Computed values

α-cristobalite SiO₂(101) surface with 4.9 single silanol groups per nm², band of the C-O stretch of CO bonded to Ru (the lower in wavenumber of 2 such; one mode per cell) at the reacting site after the step O-Ru(C5H5)(CO)2* + H2O → O-Ru(OH)(CO)2* + CpH (earlier: RuCpEt(CO)2 binds at O-H and loses Et as C2H6), cell area 1.6 nm² | r2SCAN+rVV10 (remark: the product may have lower forms) | average length of the bonds undergoing the stretching vibration 1.146 Å | Cartesian interatomic force constant along the bond 103.5 eV/Å²
amorphous In-Ga-Zn-O (In:Ga:Zn = 1:4:1), O atom (neighbours Ga at 1.79 Å (which has 4 O), Ga at 1.84 Å (4 O), Ga at 1.93 Å (5 O); 2.23 Å from the defect) at an O vacancy (charge +2; the missing O was bonded to 3 Ga; nearest metals Ga at 2.4 Å, Ga at 2.7 Å, Ga at 2.9 Å, Ga at 3.3 Å and Ga at 3.5 Å) | DFT (r2SCAN) (remark: not checked against measurements; a learned potential made the glass; without the cell's charged background, about 0.2 eV higher per unit of positive charge; with the core hole its sign may differ) | O 1s binding energy shift in the initial-state approximation, relative to the O mean in the pristine film 0.78 eV | initial-state contribution to the O 1s binding energy shift, referenced to the same atom with no defect present 0.69 eV
amorphous In-Ga-Zn-O (In:Ga:Zn = 2:3:1), O atom (bonded to 1 In and 2 Ga at 1.84 to 2.11 Å) (the higher in coupling of 2 such), sample 6, generated by quenching, no defect introduced | HSE06 on r2SCAN geometries (remark: such values missed their lab check; a learned potential made the glass) | ¹⁷O QCC (C_Q) 4.52 MHz
thermal ALD of Co on Co(0001) from CoCp(CO)2, then O2, doses: 10 Pa for 2 s then 100 Pa for 10 s, with 5 s purges | a mean-field microkinetic model on rev-vdW-DF2 (worse than guessing on published processes) (remark: this model missed its lab check; the growth of metal is probably false, as such processes give oxides; may miss an oxide, with no Hubbard U; the model has no sink for the precursor's carbon, so any that stays limits growth; no sign that the precursor is stable; rests on which adsorbates are assumed to crowd each other; the precursor may go on decomposing, so the real window may end far lower; the film may be impure) | high-temperature end of the ALD window for a scan from 50 to 400 °C 400 °C
TS1 for HF cleavage of the Si-N bond in Si(NHSiH₃)(NH₂)₂-NHSiH₃, a Si3N4 cluster model, in the presence of HCl in water, 3 further explicit waters, etchant at 1 mol/L, its parts already together, associative path; at this point: Si-F forms | B3LYP-D4/C-PCM | Si–N_LG distance (LG: leaving group) 1.695 Å | unsigned wavenumber of the imaginary mode 76 cm⁻¹ | incipient Si–F bond length 2.546 Å | entering group–reaction centre–leaving group angle 175 °
otherwise H-covered Ge(110), reaction Si2H5* + H* → SiH2* + SiH4(g) (elimination from an adsorbed fragment; the group's SiH3 leaves with the other site's H) at two bonded surface atoms (Ge-Si2H5 and Ge-H), 1.36 nm² cell | transition-state theory on rev-vdW-DF2//r2SCAN+rVV10 (remark: not checked against measurements) | lg(k/s⁻¹) at 300 °C -3.3 | lg(k/s⁻¹) at 400 °C -0.8 | lg(k/s⁻¹) at 500 °C 1.1
6-layer AbACaCAbABcBAbABcB WS₂, atomic planes listed from the bottom, A/B/C for anions and a/b/c for cations | DFT (LDA) (remark: not checked against measurements; the LDA lacks long-range dispersion) | interlayer binding energy per interface 12.09 meV Å⁻²
oxygen-assisted abstraction HCOOH* + O* → HCOO* + OH* on Ru(0001) precovered with 9.8 O per nm², surface cell area 1.02 nm² | optB88-vdW//rev-vdW-DF2 (remark: the same calculation in rev-vdW-DF2 missed its lab check on clean surfaces' barriers; the saddle is mainly another motion than the bond's breaking) | activation energy of the reverse reaction from the separately adsorbed products 0.83 eV | transition-state destabilization relative to the clean surface, both energies referenced to the gas (positive = less stable) 0.71 eV